When monoclinic Ag3GdP2S8 [No. 15] is calculated with r²SCAN, the energy separation between the spin-up and spin-down valence band maxima is 0.02 eV and the opposite-spin conduction band edge above the CBM is 0.07 eV. When rhombohedral Be2CsF8Mo [No. 148] is calculated with r2SCAN+U, the energy separation between the spin-up and spin-down valence band maxima is 2.01 eV and the opposite-spin conduction band edge above the CBM is 0.14 eV. When trigonal Br6CePbTl [No. 163] is calculated with r2SCAN+U, the energy separation between the spin-up and spin-down valence band maxima is 0.68 eV and the opposite-spin conduction band edge above the CBM is 0.84 eV. We ran r2SCAN+U on triclinic AsCr2O6Tc [No. 1] and found that its energy separation between the spin-up and spin-down valence band maxima is 0.52 eV and its opposite-spin conduction band edge above the CBM is 1.14 eV. When orthorhombic KNi4O12P3 [No. 58] is calculated with r2SCAN+U, the energy separation between the spin-up and spin-down valence band maxima is 0.38 eV and the opposite-spin conduction band edge above the CBM is 0.29 eV. When LiEu(SO4)2 [P-4n2] is calculated with r²SCAN, the energy separation between the spin-up and spin-down valence band maxima is 0.25 eV and the opposite-spin conduction band edge above the CBM is 4.06 eV. When monoclinic Cl6In2Pu [No. 14] is calculated with r2SCAN+U, the energy separation between the spin-up and spin-down valence band maxima is 0.02 eV and the opposite-spin conduction band edge above the CBM is 1.13 eV. We ran r2SCAN+U on CuFeCm2O6 [P21/c] and found that its energy separation between the spin-up and spin-down valence band maxima is 0.19 eV and its opposite-spin conduction band edge above the CBM is 1.57 eV. When Ag3MnF6 [P21/c] is calculated with r2SCAN+U, the energy separation between the spin-up and spin-down valence band maxima is 0.51 eV and the opposite-spin conduction band edge above the CBM is 0.23 eV. When monoclinic Ge2NpO8Rb3 [No. 12] is calculated with r2SCAN+U, the energy separation between the spin-up and spin-down valence band maxima is 0.35 eV and the opposite-spin conduction band edge above the CBM is 0.72 eV. We ran r2SCAN+U on orthorhombic Cl5Na2Pu [No. 63] and found that its energy separation between the spin-up and spin-down valence band maxima is 1.56 eV and its opposite-spin conduction band edge above the CBM is 1.65 eV. When InVF6 [Fm-3m] is calculated with r2SCAN+U, the energy separation between the spin-up and spin-down valence band maxima is 3.27 eV and the opposite-spin conduction band edge above the CBM is 1.25 eV. When rhombohedral EuF18K2Nb6 [No. 148] is calculated with r²SCAN, the energy separation between the spin-up and spin-down valence band maxima is 1.50 eV and the opposite-spin conduction band edge above the CBM is 0.06 eV. When triclinic Li2La3CmSb2O12 [No. 1] is calculated with r²SCAN, the energy separation between the spin-up and spin-down valence band maxima is 0.52 eV and the opposite-spin conduction band edge above the CBM is 0.06 eV. When monoclinic Fe3O13P3Pb [No. 11] is calculated with r2SCAN+U, the energy separation between the spin-up and spin-down valence band maxima is 0.11 eV and the opposite-spin conduction band edge above the CBM is 0.63 eV. When triclinic C2H18MnN2O12S2 [No. 2] is calculated with r2SCAN+U+rVV10, the energy separation between the spin-up and spin-down valence band maxima is 1.27 eV and the opposite-spin conduction band edge above the CBM is 0.14 eV. We ran r²SCAN on Na4EuGe2S6 [C2] and found that its energy separation between the spin-up and spin-down valence band maxima is 2.32 eV and its opposite-spin conduction band edge above the CBM is 0.00 eV. When AcMo(PO4)2 [P-3] is calculated with r2SCAN+U, the energy separation between the spin-up and spin-down valence band maxima is 1.60 eV and the opposite-spin conduction band edge above the CBM is 0.32 eV. When monoclinic Ag2F5Zn [No. 9] is calculated with r²SCAN, the energy separation between the spin-up and spin-down valence band maxima is 0.19 eV and the opposite-spin conduction band edge above the CBM is 2.02 eV. We ran r2SCAN+U on tetragonal Cs2F6KNi [No. 139] and found that its energy separation between the spin-up and spin-down valence band maxima is 0.81 eV and its opposite-spin conduction band edge above the CBM is 1.43 eV. When Ca2(O2)F5 [Cmmm] is calculated with r²SCAN, the energy separation between the spin-up and spin-down valence band maxima is 0.07 eV and the opposite-spin conduction band edge above the CBM is 0.97 eV. When Ba5Fe3W2O15 [C2/m] is calculated with r2SCAN+U, the energy separation between the spin-up and spin-down valence band maxima is 0.86 eV and the opposite-spin conduction band edge above the CBM is 1.15 eV. When InNpI4 [C2/c] is calculated with r2SCAN+rVV10, the energy separation between the spin-up and spin-down valence band maxima is 0.22 eV and the opposite-spin conduction band edge above the CBM is 0.65 eV. When monoclinic AlCa2O6W [No. 14] is calculated with r2SCAN+U, the energy separation between the spin-up and spin-down valence band maxima is 2.36 eV and the opposite-spin conduction band edge above the CBM is 0.45 eV. We ran r2SCAN+U on trigonal BaCl6KU [No. 163] and found that its energy separation between the spin-up and spin-down valence band maxima is 3.23 eV and its opposite-spin conduction band edge above the CBM is 0.31 eV. We ran r2SCAN+U on triclinic F6MgO2V2 [No. 1] and found that its energy separation between the spin-up and spin-down valence band maxima is 2.01 eV and its opposite-spin conduction band edge above the CBM is 0.83 eV. We ran r²SCAN on monoclinic Ba3Eu2MoO9 [No. 12] and found that its energy separation between the spin-up and spin-down valence band maxima is 1.35 eV and its opposite-spin conduction band edge above the CBM is 1.05 eV. We ran r2SCAN+rVV10 on triclinic C18H24CuN2O16S2 [No. 2] and found that its energy separation between the spin-up and spin-down valence band maxima is 0.43 eV and its opposite-spin conduction band edge above the CBM is 0.64 eV. When monoclinic CuO14P4V2 [No. 14] is calculated with r2SCAN+U, the energy separation between the spin-up and spin-down valence band maxima is 1.36 eV and the opposite-spin conduction band edge above the CBM is 2.12 eV. When triclinic AgF6Pd [No. 2] is calculated with r²SCAN, the energy separation between the spin-up and spin-down valence band maxima is 0.16 eV and the opposite-spin conduction band edge above the CBM is 1.27 eV. When triclinic Fe2O24P6TiV3 [No. 1] is calculated with r2SCAN+U, the energy separation between the spin-up and spin-down valence band maxima is 0.64 eV and the opposite-spin conduction band edge above the CBM is 1.01 eV. We ran r2SCAN+U on monoclinic O12P3U2 [No. 9] and found that its energy separation between the spin-up and spin-down valence band maxima is 2.30 eV and its opposite-spin conduction band edge above the CBM is 0.26 eV.